First-principles data

| Crystal | Symmetry | Case | Method | Remark | Result |
|---|---|---|---|---|---|
| La5Ta2O12 | C2/m | (001) surface | r²SCAN | may be polar | γ_surf 0.93 J/m^2 |
| rhombohedral SnAs2Te4 | R-3m, No. 166 | - | r²SCAN+rVV10 | - | cell volume per atom 29.1 Å^3/atom |
| tetragonal Sc2NiCu | P4/mmm, No. 123 | - | r²SCAN | - | calculated E_gap 0.00 eV |
| monoclinic C12H8N4S2(011) | P21/c, No. 14 | - | r²SCAN+rVV10 | - | γ_surf 0.12 J/m^2 |
| rhombohedral Sn2TeS2 | R-3m, No. 166 | - | rev-vdW-DF2 | - | cell volume per atom 25.7 Å^3/atom |
| triclinic AuWSe3 | P-1, No. 2 | - | r²SCAN+rVV10 | - | density 8.98 g cm⁻³; decomposition energy ΔEd (compound minus competing phases) 61 meV atom⁻¹; crystal binding energy relative to isolated atoms 4.41 eV/atom; density of states at the Fermi level 0.04 per eV per atom |
| orthorhombic MnScZrS4 | Imma, No. 74 | - | r²SCAN | - | shear modulus of elasticity 27 GPa; Young's modulus of elasticity 74 GPa |
| hexagonal AlTaWO7 | P63mc, No. 186 | - | r²SCAN+rVV10 | - | magnetization M 0.00 μB per atom |
| monoclinic HB3O5(010) | P21, No. 4 | - | r²SCAN | may be polar | γ_surf 0.66 J/m^2 |
| Ni5Pd4 | I4/mmm | - | r²SCAN | - | site magnetic moment (max.) 0.98 μB; magnetization 0.56 T; magnitude of the spin polarization at the Fermi level 78 %; energy change from FM to the most stable non-FM ordering 63 meV per magnetic atom |
| BaPdSc2O6 | P21/c | - | r²SCAN | - | cell volume per atom 13.8 Å^3/atom |
| monoclinic MnFeB | C2/m, No. 12 | - | r²SCAN | - | cell volume per atom 9.4 Å^3/atom |
| V7O9 | R3c | - | r²SCAN+U | - | cell volume per atom 10.3 Å^3/atom |
| 2H-SnS2(0001) | P-3m1, No. 164 | - | r²SCAN+rVV10 | - | γ_surf 0.14 J/m^2 |
| orthorhombic Li2MoTe3 | Amm2, No. 38 | - | r²SCAN | - | formation energy from the elements -0.55 eV/atom |
| tetragonal HfCrSn2 | P4/nmm, No. 129 | - | r²SCAN | - | magnetization M 0.00 μB per atom |